InGaZnO$_{4}$ with an amorphous structure, Ga atom (neighbours O at 1.84, 1.87 and 1.89 Å; H at 1.60 Å; nearest metal Zn at 2.72 Å; 1.6 Å from the defect) at interstitial H (charge -1; as H on metal; nearest metals Ga at 1.6 Å, Zn at 1.8 Å, Zn at 2.9 Å, Ga at 3.1 Å and Zn at 3.5 Å) by DFT-r2SCAN (remark: not checked against measurements; a learned potential made the glass; usually not the lowest form at this charge; includes a lasting rearrangement of the glass; without the cell's charged background, about 0.2 eV higher per unit of positive charge; with the core hole its sign may differ) -> Ga 1s binding energy shift in the initial-state approximation, relative to the Ga mean in the pristine film 0.29 eV, initial-state Ga 1s core-level shift (CLS) from the same atom's binding energy in the pristine structure 0.34 eV
gaseous ReO(OH), name: hydroxooxorhenium by ωB97M-V//ωB97X-D3(BJ) -> ground-state 2S + 1 value 3
a-Si$_{3}$N$_{4}$ with 4.3 F/nm² and 4.3 NH/nm², MoF6 adsorbed, supercell area of 1.16 nm² by optB88-vdW//r2SCAN+rVV10 (remark: not checked against measurements; one patch of a glass that a learned potential made; the slab has a lower form) -> non-dissociative adsorption energy (negative if bound) -0.48 eV
LuSi (No. 63), 0.2 at.% Lu-rich by r2SCAN + transition-state theory with r2SCAN vibrations (remark: this method missed its lab check on diffusion in compounds; a lower path may exist) -> E$_{a}$ of the net-transport (non-tracer) diffusivity of Lu along a at 300 °C 3.54 eV, log₁₀ of the a-axis Lu diffusivity for net mass transport (not the tracer diffusivity) in cm²/s at 100 °C -50.6, log₁₀ of the a-axis Lu diffusivity for net mass transport (not the tracer diffusivity) in cm²/s at 300 °C -33.9, log₁₀ of the a-axis Lu diffusivity for net mass transport (not the tracer diffusivity) in cm²/s at 400 °C -29.3, frequency factor D$_{0}$ for net Lu transport along a (not the tracer value) 0.002 cm²/s, activation volume for net-transport (non-tracer) diffusion of Lu along the a axis 0.98 atomic volumes
the reaction TaH2(Cp)* → TaH2* + (Cp)* on N-terminated ε-TaN(10-11) by RPBE//rev-vdW-DF2 (remark: this method puts whole depositions too far uphill) -> reaction energy for separately adsorbed reactants and products 1.74 eV
amorphous Ga-Zn-O with Ga:Zn = 1:2, Zn atom (neighbours O at 1.88, 1.94, 1.97 and 2.01 Å; nearest metal Ga at 2.98 Å; 5.96 Å from the defect) at an O vacancy holding one H (charge 0; as H on metal; the missing O was bonded to 4 Zn; nearest metals Zn at 1.7 Å, Zn at 2.0 Å, Zn at 2.3 Å, Zn at 2.7 Å and Zn at 3.2 Å) by DFT-r2SCAN (remark: a learned potential made the glass; it may ionize in a larger cell; this form is never the stable one in HSE06) -> s-orbital spin population in the atom's PAW sphere 0.003 electrons, p contribution to the atom's net spin in its projector augmented-wave (PAW) sphere 0.004 electrons, n$_{d}$↑ − n$_{d}$↓ in the atom's PAW sphere 0.003 electrons
La substituting for Hf at the 180° domain wall on (010) in ferroelectric orthorhombic (Pca2_1) Hf$_{0.5}$Zr$_{0.5}$O$_{2}$, with the tetragonal pattern reversed and the polar layers in register, which is locally Pbca, cations ordered in planes that alternate along c, at +1% biaxial strain across the polar axis, charge -1, defect at (0, 0, 0) of the non-polar parent's cell, one defect per 53 Å² of wall, wall moving with oxygen crossing the cation plane by LDA on r2SCAN+rVV10 geometries (remark: not checked against measurements) -> ΔE‡ for motion of the undefected domain wall, same area of wall 0.783 eV
diamond (C), Ag$_\text{C}$ defect, energetically preferred configuration in each charge state by DFT-HSE06 (remark: the spin is unsure; it may have changed its form) -> thermodynamic transition level (0/-1) relative to the valence band maximum, uniaxial stress along [110] giving +1% strain, energetically preferred orientation 3.177 eV
gas-phase reaction Si(CH3)3(N(CH3)2) + SiF(OH)(OSiH3)2 → Si(CH3)3(OSiF(OSiH3)2) + HN(CH3)2, second reactant: a molecular model of a silanol beside a fluoride; surface modeled: silica by r2SCAN-D4//ωB97X-D3(BJ) (remark: not checked against measurements) -> ΔH‡ (298 K, singlet path, vs. separated reactants) 14.1 kJ/mol
*CH$_{3}$CHC(O)CHCCHC + *O → *CH$_{2}$CHC(O)CHCCHC + *OH on Ru(0001) by RPBE//rev-vdW-DF2 (remark: not checked against measurements) -> reaction energy for separately adsorbed reactants and products 0.32 eV
NH2 adsorbed on Mo(110) precovered with 1.7 (CH3)3CN per nm², 1.75 nm² cell by rev-vdW-DF2 (remark: this method missed its lab check on clean surfaces) -> formation energy relative to NH$_{3}$(g) and H$_{2}$(g) -1.25 eV
Cu (No. 225), Ir substituting for Cu at the unstable stacking fault for 1/6[11-2] slip on (111) by RPBE on r2SCAN geometries (remark: not checked against measurements) -> ΔE$_{seg}$ (site adjacent to the fault plane, nearest position, negative = segregation favored) 0.023 eV, minimum segregation energy among sites near the fault, negative if attractive -0.007 eV
Ta-site Be in amorphous TaN, arithmetic mean over sites by RPBE on r2SCAN geometries (remark: not checked against measurements; a learned potential made the glass; some hops don't start from their lowest state; some hops differ from the host atom's; only 2 sites gave a value; sites were chosen for an easy hop of the host's atom) -> binding energy to a neighboring Ta vacancy (positive = attractive) 0.36 eV, vacancy-hop activation energy relative to Ta self-diffusion (migration barrier difference minus binding energy) -1.11 eV
the reaction O2* → 2 O* on Rh(111) precovered with 11.9 O per nm², 1.01 nm² cell by optB88-vdW//rev-vdW-DF2 (remark: not checked against measurements) -> reaction energy for separately adsorbed reactants and products -1.45 eV
amorphous Al2O3 with 7.2 OH per nm², reaction Si(nPr)Cl3 → Si(nPr)Cl2* + Cl* (Si(nPr)Cl3 = trichloro(propyl)silane), 1.11 nm² cell by rev-vdW-DF2//r2SCAN+rVV10 (remark: not checked against measurements; one patch of a glass that a learned potential made; the slab has a lower form) -> reaction energy from the separated reactants to the adsorbed products -0.25 eV
VYB$_{4}$ (No. 55), structure optimized with r2SCAN, axes chosen so that b > a > c by PBEsol + Boltzmann transport with a constant mean free path (remark: not checked against measurements) -> orbital magnetoresistance with the field perpendicular to the current (three-axis average, field × mean free path = 100 T nm) 3.4 %, orbital magnetoresistance with the field perpendicular to the current (three-axis average, field × mean free path = 1000 T nm) 100 %, three-axis-averaged longitudinal orbital magnetoresistance at Bλ = 100 T·nm 1.6 %, three-axis-averaged longitudinal orbital magnetoresistance at Bλ = 1000 T·nm 25 %